DFT results

Calculations on neutral oxygen at an interstitial site in B1 tantalum carbide (32-atom simulation cell) with PBEsol yield an average DOS within approximately ±0.4 eV of the Fermi level of 0.294 states/eV per atom.
Calculations on orthorhombic Al$_{3}$InAs$_{2}$Sb$_{2}$ [#42] with PBE yield a V/N of 28.3 A^3/atom.
Calculations on a (100) film of NaAlSi (≈8 Å thick, Al → Zn substitution at the outermost Al sites) with r2SCAN+D3(BJ) yield a calculated bandgap energy of 0.00 eV.
Calculations on a neutral As-on-Se antisite (site 1 of 2) in a sheet of As2Se3 (30-atom cell) with HSE06@PBE yield an IP of 5.44 eV.
Calculations on a neutral O interstitial in SnSi4 [Cm] (30-atom cell, Si-rich) with PBE yield a formation energy E$_{f}$ of -2.96 eV.
Calculations on the (001) surface of VNbSe4 [P21/c] (8.6 Å film) with PBEsol yield an electron work function of 5.03 eV.
Calculations on triclinic Cd$_{2}$Sn$_{2}$GeO$_{8}$ [#2] with SCAN yield a calculated max. energy gap near E$_{F}$ of 1.199 eV and a calculated E$_{LUMO}$ − E$_{HOMO}$ of 1.199 eV.
With PET-OMat-S (machine-learned potential), we obtain for AgAu [P63/mmc] a V/N of 17.8 A^3/atom.